Calculated properties

r2SCAN+rVV10 predicts that Rb₃FeSe₄ [C2, No. 5] has a distance to the next valence band of its spin of 0.25 eV.
r2SCAN meta-GGA gives BaIrAs2 [Cmcm] a quadrupole coupling size (Ir) of 131 MHz and a highest NQR line (Ir) of 68.4 MHz.
r2SCAN+rVV10 gives Rb₃Ag₂CuCl₈ [C2/m, No. 12] an energy of formation of -1.4 eV per atom.
r2SCAN + spin-orbit coupling predicts that electrons in the conduction band of Sr₂Te₃O₈ [C2/c, No. 15] has a highest power factor over relaxation time (300 K) of 13 ×10¹⁰ W/(m K² s), a highest power factor over relaxation time (600 K) of 20 ×10¹⁰ W/(m K² s) and a highest power factor over relaxation time (900 K) of 22 ×10¹⁰ W/(m K² s).